DFT results

crystal  system  functional  remark  E_vac − E_VBM [eV]
InGaS2  sheet, on the lattice of InGaSe2  PBEsol+D3(BJ)  doubtful  5.97
WMoS4  sheet  hybrid DFT (HSE06)  -  6.21
BN  nanosheet  PBEsol+D3(BJ)  -  5.89
VReSe₂S₂  nanosheet, -0.5% uniaxial strain in its plane, at right angles to a shortest lattice vector  DFT-PBEsol  doubtful  5.42
Sb₂OS₂  nanosheet, +1.2% uniaxial strain in its plane, at right angles to a shortest lattice vector  LAK  -  5.58
PbO  nanosheet  WC  -  4.72
SnZrTiS6  sheet  hybrid DFT (HSE06)  -  7.03
CdS  nanosheet  vdW-DF2  -  5.55
GeS  nanosheet, -0.8% uniaxial strain in its plane, at right angles to a shortest lattice vector  DFT-PBE  -  4.51
ordered PbSe₀.₅Te₀.₅  nanosheet  HSE03  -  4.59
W₃S₅Se  nanosheet, +0.75% uniaxial strain along a shortest lattice vector  HSE06@PBE  doubtful  5.69
Sb₂Se₃  nanosheet, on the lattice of Sb2S3  DFT-PBEsol  -  4.94
TiPt₂S₂Se₄  nanosheet, -1% uniaxial strain along a shortest lattice vector  DFT-PBEsol  doubtful  5.40
WMoO6  sheet, -1% biaxial strain in its plane  DFT-PBEsol  doubtful  8.79
Bi₂Sb₂S₃Te₂Se  nanosheet  HSE06@PBE  doubtful  5.43
HfS2  sheet  DFT (r2SCAN)  -  6.73
ScTeCl  nanosheet, +2% uniaxial strain along a shortest lattice vector, other dimensions held  r²SCAN+rVV10  -  7.22
AgBiCl₄  nanosheet, on the lattice of NaBiCl4  HSE06@PBE  -  7.40
SnS  nanosheet, +1.6% uniaxial strain along a shortest lattice vector  DFT-PBEsol  doubtful: the k-points may have missed a band edge, or a crossing of bands  4.51
Re2MoS5Se  sheet  WC  doubtful  4.77
HfSn₂S₃Se₃  nanosheet  DFT (r2SCAN)  doubtful  6.52
SnSb2Te4  sheet  DFT (r2SCAN)  -  4.81
GeBi₂Te₄  nanosheet  DFT-PBE  doubtful  5.25
NbReS₄  nanosheet  PW91  -  5.77
SnPtS₄  nanosheet  DFT-PBE  -  6.11
In2Sb2S3Te2Se  sheet, on the lattice of Bi2Sb2S3Te2Se  AM05  doubtful  4.91
SnSiSSe₃  nanosheet, +2.4% biaxial strain in its plane  DFT-PBEsol  doubtful  5.89
GaSe  sheet  DFT-PBE  -  5.77
Sn3S4Se2  sheet, +1.5% biaxial strain in its plane  HSE06@PBE  doubtful  6.74
Bi₃ScSe₃Te₃  nanosheet  DFT-PBE  doubtful  5.79
GeSe  nanosheet, -1.6% uniaxial strain in its plane, at right angles to a shortest lattice vector  LAK  doubtful  6.27
ordered PbS₀.₅Se₀.₅  nanosheet  hybrid DFT (HSE06)  doubtful  4.61